At the rev-vdW-DF2 level, the band of the wag of SiH2 bonded to C and Cl (one mode per cell) at the reacting site after the step SiH2Cl2(g) → SiH2Cl* + Cl* (at the two atoms of one dimer (bare Si and bare C)) on otherwise H-covered Si(001)-2×1 (2.4 nm² cell) (remark: the product may have lower forms) shows a harmonic wavenumber of 853 1/cm.
According to r²SCAN, the C_Al–Hf_Al center in sapphire (aluminum oxide) (charge +2, C3 symmetry, local vibrational mode: the highest of 2, 2-fold degenerate) (remark: its lab check passed, but had no case like this) has a harmonic wavenumber of 1403 1/cm, a harmonic vibrational wavenumber (fewer displacements, as in the comparison of functionals) of 1405 1/cm and a harmonic frequency with ¹³C substituted for ¹²C at the defect C atom of 1362 1/cm.
At the r2SCAN+rVV10 level, the band of the symmetric Si-O stretch of OH bonded to Si (mixed with the bend of OH bonded to Si; motion of the slab's own bonds; one mode per cell) on amorphous SiO₂ slab terminated with 2.1 O-Si(CH3)3 and 2.1 OH per nm² of surface (1.5 nm² cell) (remark: such values missed their lab check in r2SCAN+rVV10; one small patch, and a learned potential made the glass) shows a harmonic wavenumber of 949 1/cm.
According to GGA-PBEsol, the band of the free N-H stretch of hydrogen-bonded NH2 bonded to Hf and Si (one mode per cell) at the reacting site after the step N-HfCl3* + NH3 → N-HfCl2(NH2)* + HCl (earlier: HfCl4 binds at N-H and loses Cl as HCl) on β-phase Si₃N₄ (0001) surface with areal densities of 6.0 NH₂/nm² and 6.0 NH/nm² (1.5 nm² cell) (remark: such values missed their lab check in r2SCAN+rVV10; the product may have lower forms) has a harmonic wavenumber of 3345 1/cm.